harmonic transition-state theory on rev-vdW-DF2 run on reaction Sc(MeCp)3* → Sc(MeCp)2* + (MeCp)* on Al/Sc-terminated Al3Sc(111) precovered with 2.0 (MeCp) per nm², lateral cell area: 2.03 nm² (remark: this method missed its lab check on clean surfaces' barriers; the surface itself rearranges; the barrier may be too high, as the path starts above the reactants' lowest state; the layer rearranges into a higher form than its reference, and a lower one may exist; no saddle, and the path may rise further; may be too fast, as any rise to the separated fragments isn't counted) finished: log10 of the forward rate constant in s⁻¹ at 200 °C = 7.1, log10 of the forward rate constant in s⁻¹ at 300 °C = 7.9, log10 of the forward rate constant in s⁻¹ at 400 °C = 8.6
DFT-r2SCAN run on gallium zinc oxide (amorphous, 5 Ga per 1 Zn), O atom (bonded to 2 Ga; to 2 Ga and 1 Zn without the defect; 1.48 Å from the defect) at interstitial H (charge -1; as a hydroxyl; nearest metals Zn at 2.5 Å, Ga at 2.5 Å, Ga at 2.6 Å, Ga at 2.6 Å and Ga at 2.8 Å) (remark: not checked against measurements; a learned potential made the glass; metals trap two of the electrons; without the cell's charged background, about 0.2 eV higher per unit of positive charge; with the core hole its sign may differ) finished: initial-state chemical shift of the O 1s binding energy from its mean in the defect-free film = -0.14 eV, initial-state oxygen 1s core-electron binding energy minus that of the same atom without the defect = -0.39 eV
transition-state theory on RPBE with r2SCAN+rVV10's prefactor run on individual S atom on the (100) surface of Rh (remark: the same calculation in r2SCAN+rVV10 missed its lab check on barriers) finished: site-to-site jump frequency per path along the easiest direction at 25 °C = 3.6e-05 s⁻¹, site-to-site jump frequency per path along the easiest direction at 100 °C = 0.098 s⁻¹, site-to-site jump frequency per path along the easiest direction at 250 °C = 820 s⁻¹, site-to-site jump frequency per path along the easiest direction at 400 °C = 120000 s⁻¹
G0W0@ωB97X-D3(BJ)//ωB97X-D3(BJ) run on gaseous SnF(hmds), name: (bis(trimethylsilyl)amido)fluorotin (remark: not checked against measurements) finished: IE of occupied level 2, numbered from the top with degenerate levels merged = 10.7 eV, IE of occupied level 3, numbered from the top with degenerate levels merged = 11.0 eV, IE of occupied level 4, numbered from the top with degenerate levels merged = 11.6 eV, IE of occupied level 5, numbered from the top with degenerate levels merged = 11.8 eV, IE of occupied level 6, numbered from the top with degenerate levels merged = 12.8 eV, IE of occupied level 7, numbered from the top with degenerate levels merged = 13.0 eV
RPBE run on Mo diffusion along the Σ11 [1-10] symmetric tilt boundary with a (113) boundary plane in fcc Ir (remark: the same calculation in r2SCAN missed its lab check) finished: segregation energy, E_seg, with respect to the most stable bulk site in Ir (negative for attraction) = -0.04 eV
harmonic transition-state theory on RPBE//rev-vdW-DF2 run on reaction Al(N(CH3)3)* → Al* + N(CH3)3* on Al/Cu-terminated η2-CuAl(001) (axes b < c < a) finished: log10 of the forward rate constant in s⁻¹ at 200 °C = 6.6, log10 of the forward rate constant in s⁻¹ at 300 °C = 7.8, log10 of the forward rate constant in s⁻¹ at 400 °C = 8.6, log10(k_rev/s⁻¹) at 300 °C, per site at unit coverages = 9.1
binary-encounter-Bethe (BEB) theory on G0W0 levels//ωB97X-D3(BJ) run on gaseous GaCl2(NMe2), name: dichloro(dimethylamido)gallium (remark: not checked against measurements) finished: position of the maximum in the electron ionisation cross-section = 74 eV
transition-state theory on PBEsol with r2SCAN+rVV10's prefactor run on a single W adatom on Cu(110) under 1.5% of biaxial compression (remark: not checked against measurements; the adatom is metastable, as it's lower once it enters or rearranges the surface; the adatom is partly embedded, or the surface buckles under it; the prefactor is assumed, and may be tenfold off) finished: site-to-site jump frequency per path along the easiest direction at 25 °C = 1.2e+09 s⁻¹, site-to-site jump frequency per path along the easiest direction at 100 °C = 6.7e+09 s⁻¹, site-to-site jump frequency per path along the easiest direction at 250 °C = 4.7e+10 s⁻¹, site-to-site jump frequency per path along the easiest direction at 400 °C = 1.4e+11 s⁻¹
HSE06 on r2SCAN geometries run on amorphous In-Ga-Zn oxide (In:Ga:Zn = 3:2:1), O atom (bonded to 1 In, 1 Ga and 2 Zn at 1.91 to 2.22 Å), defect-free, quenched sample 4 (remark: such values missed their lab check; a learned potential made the glass) finished: ¹⁷O quadrupolar coupling constant C_Q = 4.03 MHz
rev-vdW-DF2 run on ZrSSe-on-SnS2 bilayer, with the ZrSSe layer ordered Se-Zr-S upward, going from AbC AbC to AbC BcA stacking by sliding, atomic planes listed from the bottom, A/B/C for anions, layers strained to share one in-plane unit cell (remark: not checked against measurements) finished: lattice parameter a = 3.694 Å, electrostatic potential step change (top − bottom, in vacuum) = 41.4 mV, switchable out-of-plane polarization P_2D (half the absolute change in dipole per area) = 0.183 pC/m
r2SCAN ΔSCF run on amorphous SiO2 between Mo(110) electrodes with 1.8 more O per nm², O atom (bonded to 1 Si at 1.57 Å and 1 La at 2.24 Å with an angle of 120°; bonded to the added La; 3.5 Å into the amorphous SiO2 from the electrode's outer plane) at La on Si's site (3.9 Å into the amorphous SiO2 from the electrode's outer plane) in a stack (remark: atoms' shifts narrowly missed their lab check; one small model of the interface; the stack has a lower, rebuilt form; includes a wider rearrangement of the stack; atoms move off their sites) finished: XPS binding-energy shift of O 1s from the same atom's defect-free value = -2.49 eV
r2SCAN+rVV10 run on (0001)-oriented wurtzite Al0.67Sc0.33N sandwiched between bottom Pt(111) and top Pd(111) in short circuit, 8 cation planes thick, ordered alloy with zigzag chains of the rarer cation, fcc Pt and fcc Pd strained to fit the film, abrupt single-domain model, polarized away from the top interface (remark: the same calculation in HSE06 missed its lab check) finished: Φ_n (P pointing away from the interface) = 2.05 eV, conduction-band offset from the electrode Fermi level (P toward the interface) = 2.15 eV, E_F − E_V at the interface that the polarisation points away from = 1.25 eV, hole barrier Φ_h at the interface with positive bound polarization charge = 1.14 eV
r2SCAN on HSE06 geometries run on hafnium zirconium oxide (HfZrO4) (space group Pc), Y-vacancy pair (Y(Zr)–Vac(O)), polar orthorhombic phase, alternating Hf/Zr (001) layers, charge state +2, S = 1/2, O site coordinated by 1 Hf and 2 Zr (average distance 2.11 Å), approximately C1 symmetry finished: integrated spin density summed over all Hf sites = -0.03 electrons, integrated spin density summed over all O sites = 1.04 electrons, integrated spin density summed over all Y sites = 0.00 electrons, integrated spin density summed over all Zr sites = -0.01 electrons
DFT-HSE06 run on wurtzite GaN, As-N pair (As(N)–N(i)), net magnetization 0 μB (q = +1), 1 μB (q = 0), metastable geometry for q = +1 (remark: the pair isn't bound at some charges) finished: ΔQ in the one-dimensional configuration coordinate diagram (+1/0) = 1.20 amu^½ Å, max. atomic displacement, +1/0 = 0.06 Å
r2SCAN+rVV10//rev-vdW-DF2 run on dissociation step N2(a) → 2 N(a) over Ru(10-15) with an adlayer of 8.9 NH per nm², lateral cell area: 1.35 nm² (remark: not checked against measurements; the layer rearranges into a higher form than its reference, and a lower one may exist) finished: ΔE_rxn (species adsorbed separately) = -0.21 eV
r2SCAN+rVV10 run on freestanding ZrO2 membrane with (001) faces and 6 cation layers, derived from the polar oIII polymorph (Pca2_1), polar axis along c, 1×2 supercell, positive face with 2 added OH⁻ and negative face with 2 added H⁺, 1 substitutional Ta on Zr and 1 substitutional N on O per 53 Å² cell, dopants in the outermost cation plane on the negative side (remark: not checked against measurements; sensitive to the arrangement of H; the k-mesh can miss a band edge) finished: surface ionization energy at the positive end of the polarization = 6.78 eV, ionization energy of the negative polar surface = 7.01 eV, χ (P⁺ surface) = 2.67 eV, EA (negative polar face) = 2.90 eV, calculated bandgap (counting any surface states) = 4.11 eV
LAK with a full core hole on r2SCAN geometries run on indium gallium oxide (amorphous, 1 In per 5 Ga), O atom (neighbours Ga at 1.84 Å (which has 4 O), Ga at 1.90 Å (5 O), Ga at 1.98 Å (6 O)), defect-free, melt-quenched sample 1, broadened by 1 eV, energy scale aligned to the experimental peak of ZnO (remark: such values missed their lab check; a learned potential made the glass) finished: onset energy of the oxygen K-edge NEXAFS spectrum at the 0.25 Mb level = 532.25 eV, centroid energy of the O K-edge absorption spectrum between 528 and 548 eV = 539.12 eV, O K-edge XAS peak position (1st of 3 peaks) = 535.3 eV, O K-edge XAS peak position (peak 2 of 3) = 539.7 eV, O K-edge absorption peak energy (3rd of 3 peaks) = 541.7 eV
rev-vdW-DF2 run on solid Fe(C5H4F)2 (C5H4F has SMILES Fc1cc[cH-]c1), molecular crystal, SG P21/c, 4 f.u./primitive cell finished: mean r(Fe–C) = 2.035 Å, shortest C···H contact between neighbouring molecules = 2.89 Å, shortest F···H contact between neighbouring molecules = 2.58 Å, intermolecular d_min(C···C) = 3.49 Å, shortest Fe···C contact between neighbouring molecules = 4.21 Å
DFT-r2SCAN run on rhombohedral perovskite LaAlO3, F-vacancy pair (F(O)–Vac(La)), ground-state structure at each charge state q (remark: rough, as the host's stress is far from linear; not checked against measurements) finished: relaxation volume ΔV_rel of the -2 charge state, Fermi energy at the valence band edge = -0.8 Å³, relaxation volume of the defect with charge -2, electron chemical potential at the CBM = 1.1 Å³, gradient of formation energy against tensile biaxial strain, (001) plane, charge -2, p-type limit (E_F at VBM) = 83 meV/%, strain derivative of the defect formation energy for uniaxial stress along [100] (tensile strain positive), charge state -2, E_F at the VBM, minimum over defect orientations = -42 meV/%, upper limit over orientations of the formation energy vs. tensile strain slope, uniaxial stress along [100], charge -2, Fermi energy at the valence band edge = 49 meV/%
DFT-r2SCAN run on amorphous Ta75Si25 with one added P atom, inserted into the largest voids, then relaxed, average over sites (remark: this method missed its lab check; a learned potential made the glass; a lower path may be missing; other atoms move most in some hops; single hops understate the barrier to diffusion) finished: lowest single-hop migration barrier = 1.45 eV, saddle-point energy of the lowest-barrier hop relative to bulk P = 0.28 eV
DFT-r2SCAN run on polar orthorhombic (Pca21) HfO2 with Nd on 6.25% of the cation sites and compensating vacancies on 1.56% of the O sites, (001) film at 0% biaxial strain, one quasi-random Hf30Nd2O63 cell, single domain, axis 1 the long one and 3 along the polarization as counted from fluorite (remark: not checked against measurements) finished: C11 = 351 GPa, C22 = 383 GPa, C33 = 383 GPa, C23 = 126 GPa, C13 = 105 GPa, C12 = 136 GPa
RPBE on r2SCAN geometries run on V2N (space group P-31m), K migration by the vacancy mechanism, on V's site, paired with a vacancy of V (remark: the same calculation in r2SCAN missed its lab check) finished: diffusion activation energy at constant vacancy concentration = 1.70 eV
LAK + Landauer transport run on Cl solute at the Σ9 (221)[1-10] STGB in bcc W, substitutional at W site, 1.11 solute atoms/nm² (remark: the same calculation in r2SCAN missed its lab check on pure metals' clean boundaries; may not be converged) finished: Δγ_GB (specific resistance change from the clean GB) = 0.17 fΩ m², AR = 2.34 fΩ m², average electron reflection coefficient = 62.9 %, ballistic Landauer conductance per unit area = 0.2687 ×10¹⁵ S/m²
PBEsol on HSE06 geometries run on zircon (ZrSiO4), vacant Zr site (Vac(Zr)), charge -1, spin 1/2, about C1 symmetry, nucleus: Si with 4 O at 1.63 Å, 3.47 Å from the atom with the most spin (remark: this charge is never the stable one; the state is in doubt; the isotropic part lacks core polarization) finished: isotropic HFCC of ²⁹Si = 1.58 MHz, ²⁹Si anisotropic hyperfine parameter b (with A∥ = a + 2b) = -0.27 MHz
r2SCAN ΔSCF on HSE06 geometries run on amorphous SiO2 on amorphous InGaZnO4 (model 2), added N atom (bonded to 1 O at 1.45 Å, 1 Ga at 1.91 Å, 1 Zn at 1.96 Å and 1 In at 2.17 Å; 2.2 Å into the amorphous InGaZnO4 from the interface) at an O vacancy with added N (charge +1; 2.2 Å into the amorphous InGaZnO4 from the interface) in a stack (remark: atoms' shifts narrowly missed their lab check; one small model of the interface; includes a wider rearrangement of the stack; atoms move off their sites) finished: N 1s core-electron binding energy (CEBE) relative to E_v of amorphous InGaZnO4, after one-point calibration to experiment = 396.93 eV
HSE06 + transition-state theory with r2SCAN prefactors run on O-site vacancy in an amorphous InGaZnO4 model cooled at 270 K/ps, site-averaged (remark: a learned potential made the glass; not checked against measurements; leaves out hops that are too fast for the theory, which lowers the mean) finished: log10 of the vacancy hop rate (s⁻¹), lowest-barrier hop, charge state +2, 100 °C = 3.8, log10 of the vacancy hop rate (s⁻¹), lowest-barrier hop, charge state +2, 250 °C = 6.4
r2SCAN+rVV10 on r2SCAN geometries run on (100) silicon substrate, originally bare with buckled dimers in a p(2×2) pattern, that has taken up 6.8 × 10¹⁴ HF/cm², recoil ejection of H from the surface, H recoil perpendicular to and away from the surface, site 1.88 Å below the outermost atom, 1 H–Si surface bond, cell area 1.18 nm², 0 K (remark: the same calculation in r2SCAN missed its lab check on differences between elements' cohesive energies) finished: neutral H removal energy at frozen geometry = 3.52 eV
rev-vdW-DF2 run on (101) surface of α-cristobalite SiO2 with 4.9 Q³ silanols/nm², band of the Si-O stretch of O bonded to Hf and Si (one mode per cell) at the reacting site after the step O-H* + HfCp(NMe2)3 → O-Hf(NMe2)3* + CpH, A_cell = 1.6 nm² (remark: not checked against measurements; the product may have lower forms) finished: out-of-plane IR intensity per cell = 270 km/mol
binary-encounter-Bethe (BEB) theory on G0W0 levels//ωB97X-D3(BJ) run on gaseous AlBrI, name: bromoiodoaluminium (remark: not checked against measurements) finished: total electron ionization cross section at 70 eV = 12.9 Å², total electron ionization cross section at 100 eV = 11.7 Å², total electron ionization cross section at 200 eV = 8.43 Å², total electron ionization cross section at 500 eV = 4.57 Å², total electron ionization cross section at 1000 eV = 2.68 Å²
PBEsol ΔSCF on r2SCAN+rVV10 geometries run on hydroxylated m-ZrO2(-111) slab with 4.5 bridge-bonded OH per nm² of surface, N atom (in C6H16HfN2; bonded to 2 C and Hf; accepting an H bond from O) of the adsorbed product of the step O-H* + O-Hf(NEtMe)3* → (O)2Hf(NEtMe)2* + HNEtMe (earlier: Hf(NEtMe)4 binds at O-H and loses NEtMe as HNEtMe), 0.75 nm⁻² coverage (remark: not checked against measurements; the product may have lower forms) finished: binding-energy offset of the N 1s photoemission line from that of N bonded to one Hf and 2 C in Hf(NMeEt)4 gas = -0.50 eV
G0W0@ωB97X-D3(BJ)//ωB97X-D3(BJ) run on gaseous SiI(OMe)3, name: iodotrimethoxysilane (remark: not checked against measurements) finished: IE of occupied level 13, numbered from the top with degenerate levels merged = 21.3 eV, IE of occupied level 14, numbered from the top with degenerate levels merged = 22.7 eV, IE of occupied level 15, numbered from the top with degenerate levels merged = 23.0 eV, IE of occupied level 16, numbered from the top with degenerate levels merged = 31.3 eV, IE of occupied level 17, numbered from the top with degenerate levels merged = 32.1 eV
ωB97M-V//ωB97X-D3(BJ) run on post-reactive complex for GaH2F + AlH3 → GaH3 + AlH2F (ligand exchange, gas phase), singlet state (remark: not checked against measurements) finished: relative enthalpy ΔH at 298 K (isolated reactants taken as zero) = -195.6 kJ mol⁻¹